1. Sc2NiRh (Fm-3m), wavelength: 800, thickness: 10: PBE, from the optical spectrum plasma frequency of the conduction electrons 5.58 eV
2. Lu2In3Sn3 (R-3m): r2SCAN+rVV10, from the optical spectrum plasma frequency of the conduction electrons 6.80 eV